Relaxed structures from a DFT study of C2H5 adsorbed on Ir(100)

They can include metastable forms and reference structures, such as a clean host or a free molecule. Learned potentials proposed many of the starting structures, and made any amorphous part.

A slab (C2H5Ir80), relaxed in rev-vdW-DF2 with the first 48 atoms held:
87
Lattice="10.9144 0 0 0 10.9144 0 0 0 25" pbc="T T F"
Ir 0 0 6
Ir 2.729 0 6
Ir 5.457 0 6
Ir 8.186 0 6
Ir 0 2.729 6
Ir 2.729 2.729 6
Ir 5.457 2.729 6
Ir 8.186 2.729 6
Ir 0 5.457 6
Ir 2.729 5.457 6
Ir 5.457 5.457 6
Ir 8.186 5.457 6
Ir 0 8.186 6
Ir 2.729 8.186 6
Ir 5.457 8.186 6
Ir 8.186 8.186 6
Ir 1.364 1.364 7.929
Ir 4.093 1.364 7.929
Ir 6.822 1.364 7.929
Ir 9.55 1.364 7.929
Ir 1.364 4.093 7.929
Ir 4.093 4.093 7.929
Ir 6.822 4.093 7.929
Ir 9.55 4.093 7.929
Ir 1.364 6.822 7.929
Ir 4.093 6.822 7.929
Ir 6.822 6.822 7.929
Ir 9.55 6.822 7.929
Ir 1.364 9.55 7.929
Ir 4.093 9.55 7.929
Ir 6.822 9.55 7.929
Ir 9.55 9.55 7.929
Ir 0 0 9.859
Ir 2.729 0 9.859
Ir 5.457 0 9.859
Ir 8.186 0 9.859
Ir 0 2.729 9.859
Ir 2.729 2.729 9.859
Ir 5.457 2.729 9.859
Ir 8.186 2.729 9.859
Ir 0 5.457 9.859
Ir 2.729 5.457 9.859
Ir 5.457 5.457 9.859
Ir 8.186 5.457 9.859
Ir 0 8.186 9.859
Ir 2.729 8.186 9.859
Ir 5.457 8.186 9.859
Ir 8.186 8.186 9.859
Ir 1.36 1.368 11.834
Ir 4.092 1.362 11.817
Ir 6.822 1.363 11.817
Ir 9.553 1.367 11.834
Ir 1.36 4.09 11.836
Ir 4.091 4.094 11.816
Ir 6.822 4.094 11.816
Ir 9.556 4.088 11.837
Ir 1.364 6.819 11.818
Ir 4.095 6.825 11.815
Ir 6.819 6.825 11.815
Ir 9.549 6.818 11.817
Ir 4.095 9.549 11.816
Ir 6.819 9.548 11.816
Ir 1.366 9.551 11.817
Ir 9.548 9.551 11.817
Ir 5.457 -0.001 13.639
Ir 2.744 2.728 13.638
Ir 5.454 2.729 13.637
Ir 8.168 2.729 13.636
Ir 2.739 5.463 13.636
Ir 5.457 5.458 13.637
Ir 8.177 5.462 13.637
Ir 10.91 5.479 13.648
Ir 0 8.188 13.636
Ir 2.729 8.186 13.639
Ir 5.457 8.186 13.64
Ir 8.185 8.186 13.639
Ir 0 10.9 13.637
Ir 2.732 10.911 13.638
Ir 8.181 10.91 13.638
Ir 0.001 2.731 13.713
C 10.85 2.735 15.838
H 0.494 1.839 16.148
H 9.788 2.58 16.087
H 10.884 4.904 16.129
H 1.558 4.111 16.333
C 0.477 3.986 16.498
H 0.296 3.949 17.589

A slab (C2H5Ir80), relaxed in rev-vdW-DF2 with the first 48 atoms held:
87
Lattice="10.9144 0 0 0 10.9144 0 0 0 25" pbc="T T F"
Ir 0 0 6
Ir 2.729 0 6
Ir 5.457 0 6
Ir 8.186 0 6
Ir 0 2.729 6
Ir 2.729 2.729 6
Ir 5.457 2.729 6
Ir 8.186 2.729 6
Ir 0 5.457 6
Ir 2.729 5.457 6
Ir 5.457 5.457 6
Ir 8.186 5.457 6
Ir 0 8.186 6
Ir 2.729 8.186 6
Ir 5.457 8.186 6
Ir 8.186 8.186 6
Ir 1.364 1.364 7.929
Ir 4.093 1.364 7.929
Ir 6.822 1.364 7.929
Ir 9.55 1.364 7.929
Ir 1.364 4.093 7.929
Ir 4.093 4.093 7.929
Ir 6.822 4.093 7.929
Ir 9.55 4.093 7.929
Ir 1.364 6.822 7.929
Ir 4.093 6.822 7.929
Ir 6.822 6.822 7.929
Ir 9.55 6.822 7.929
Ir 1.364 9.55 7.929
Ir 4.093 9.55 7.929
Ir 6.822 9.55 7.929
Ir 9.55 9.55 7.929
Ir 0 0 9.859
Ir 2.729 0 9.859
Ir 5.457 0 9.859
Ir 8.186 0 9.859
Ir 0 2.729 9.859
Ir 2.729 2.729 9.859
Ir 5.457 2.729 9.859
Ir 8.186 2.729 9.859
Ir 0 5.457 9.859
Ir 2.729 5.457 9.859
Ir 5.457 5.457 9.859
Ir 8.186 5.457 9.859
Ir 0 8.186 9.859
Ir 2.729 8.186 9.859
Ir 5.457 8.186 9.859
Ir 8.186 8.186 9.859
Ir 1.363 1.36 11.811
Ir 4.095 1.369 11.828
Ir 6.819 1.369 11.828
Ir 9.548 1.362 11.812
Ir 1.363 4.095 11.812
Ir 4.09 4.091 11.831
Ir 6.824 4.089 11.831
Ir 9.552 4.096 11.809
Ir 1.365 6.831 11.81
Ir 4.1 6.811 11.834
Ir 6.811 6.81 11.834
Ir 9.549 6.83 11.809
Ir 1.365 9.552 11.817
Ir 4.095 9.551 11.823
Ir 6.818 9.551 11.822
Ir 9.549 9.552 11.817
Ir -0.001 0.003 13.636
Ir 2.725 0 13.64
Ir 5.458 0.008 13.646
Ir 0 2.73 13.633
Ir 2.706 2.726 13.631
Ir 8.21 2.724 13.635
Ir -0.001 5.459 13.632
Ir 2.7 5.463 13.631
Ir 8.214 5.466 13.631
Ir -0.001 8.187 13.638
Ir 2.725 8.189 13.641
Ir 5.457 8.202 13.645
Ir 8.189 8.189 13.64
Ir 8.188 10.913 13.64
Ir 5.458 2.73 13.707
Ir 5.466 5.49 13.714
C 5.401 3.805 15.511
H 5.365 5.022 15.471
H 4.4 3.643 15.944
H 7.51 3.72 16.082
C 6.513 3.513 16.507
H 6.48 2.451 16.793
H 6.399 4.121 17.421

A slab (C2H5Ir80), relaxed in rev-vdW-DF2 with the first 48 atoms held:
87
Lattice="10.9144 0 0 0 10.9144 0 0 0 25" pbc="T T F"
Ir 0 0 6
Ir 2.729 0 6
Ir 5.457 0 6
Ir 8.186 0 6
Ir 0 2.729 6
Ir 2.729 2.729 6
Ir 5.457 2.729 6
Ir 8.186 2.729 6
Ir 0 5.457 6
Ir 2.729 5.457 6
Ir 5.457 5.457 6
Ir 8.186 5.457 6
Ir 0 8.186 6
Ir 2.729 8.186 6
Ir 5.457 8.186 6
Ir 8.186 8.186 6
Ir 1.364 1.364 7.929
Ir 4.093 1.364 7.929
Ir 6.822 1.364 7.929
Ir 9.55 1.364 7.929
Ir 1.364 4.093 7.929
Ir 4.093 4.093 7.929
Ir 6.822 4.093 7.929
Ir 9.55 4.093 7.929
Ir 1.364 6.822 7.929
Ir 4.093 6.822 7.929
Ir 6.822 6.822 7.929
Ir 9.55 6.822 7.929
Ir 1.364 9.55 7.929
Ir 4.093 9.55 7.929
Ir 6.822 9.55 7.929
Ir 9.55 9.55 7.929
Ir 0 0 9.859
Ir 2.729 0 9.859
Ir 5.457 0 9.859
Ir 8.186 0 9.859
Ir 0 2.729 9.859
Ir 2.729 2.729 9.859
Ir 5.457 2.729 9.859
Ir 8.186 2.729 9.859
Ir 0 5.457 9.859
Ir 2.729 5.457 9.859
Ir 5.457 5.457 9.859
Ir 8.186 5.457 9.859
Ir 0 8.186 9.859
Ir 2.729 8.186 9.859
Ir 5.457 8.186 9.859
Ir 8.186 8.186 9.859
Ir 1.367 1.366 11.817
Ir 4.096 1.362 11.816
Ir 6.82 1.363 11.816
Ir 9.549 1.365 11.817
Ir 1.361 4.096 11.834
Ir 4.093 4.091 11.817
Ir 6.823 4.09 11.817
Ir 9.554 4.096 11.834
Ir 1.359 6.816 11.837
Ir 4.092 6.823 11.816
Ir 6.823 6.823 11.816
Ir 9.554 6.819 11.836
Ir 1.365 9.547 11.817
Ir 9.55 9.548 11.818
Ir 4.095 9.553 11.815
Ir 6.82 9.553 11.815
Ir 0.001 0.003 13.636
Ir 2.729 0 13.639
Ir 5.458 0 13.64
Ir 8.185 0 13.639
Ir 0 2.714 13.637
Ir 2.733 2.724 13.638
Ir 5.457 2.728 13.639
Ir 8.183 2.725 13.638
Ir 2.747 5.458 13.636
Ir 5.46 5.457 13.637
Ir 8.17 5.457 13.638
Ir 0.005 8.208 13.648
Ir 2.737 8.19 13.637
Ir 5.457 8.187 13.637
Ir 8.175 8.192 13.636
Ir 10.913 5.459 13.713
C 0.064 5.464 15.838
H 10.41 4.574 16.148
H 1.124 5.298 16.088
H 0.052 7.634 16.13
H 9.37 6.858 16.329
C 10.449 6.721 16.497
H 10.625 6.68 17.589
